With MACE-MPA-0 (machine-learned potential), we obtain for TiNbCo4 in F-43m a formation energy of -0.23 eV/atom.
Calculations on InFe₅S₈ in C2/m with DFT-r2SCAN (remark: doubtful: it includes the strain energy of another functional's geometry) yield a formation energy of -0.32 eV/atom.
With DFT-r2SCAN, we obtain for Al₂B₄SbPAs₄ in Cm a formation energy of -0.05 eV/atom.
Calculations on Bi₆O₈S in R-3 with LAK (remark: doubtful: it includes the strain energy of another functional's geometry) yield a formation energy of -1.26 eV/atom.
Calculations on Pb₂HgSnS₄ in R-3m with DFT-PBEsol yield a formation energy of -0.41 eV/atom.
With SCAN, we obtain for CsTlCu₂I₄ in I222 (remark: doubtful: it includes the strain energy of another functional's geometry) a formation energy of -0.77 eV/atom.
Calculations on Be₃Mg₃SeTe₅ in P3m1 with DFT-HSE06 yield a formation energy of -0.76 eV/atom.
Calculations on C49 HfGe₂ with WC (remark: doubtful: it includes the strain energy of another functional's geometry) yield a formation energy of -0.55 eV/atom.
With DFT-PBEsol, we obtain for RbCd₂Zn₂As₃ in P-4m2 a formation energy of -0.20 eV/atom.
Calculations on Ge5S7 in C2/m with MACE-MPA-0 (machine-learned potential) yield a formation energy of -0.19 eV/atom.
With LAK, we obtain for Ru₂Co₃Si₁₀ in R-3m (remark: doubtful: it includes the strain energy of another functional's geometry) a formation energy of -0.17 eV/atom.
With PET-OMAD-S (machine-learned potential), we obtain for Ti2GaSi in P63/mmc a formation energy of -0.33 eV/atom.
With RPA@r2SCAN, we obtain for BeCdSiO₄ in I-4 a formation energy of -2.58 eV/atom.
With DFT-r2SCAN, we obtain for Ti2CN in P-3m1 (P-3m1 order with 33% unlike pairs) a formation energy of -1.31 eV/atom.
Calculations on Hf₃TiSe₇Te in P3m1 with r2SCAN+rVV10 yield a formation energy of -1.44 eV/atom.
With DFT-r2SCAN, we obtain for Hf5TaC6 in C2/m a formation energy of -1.14 eV/atom.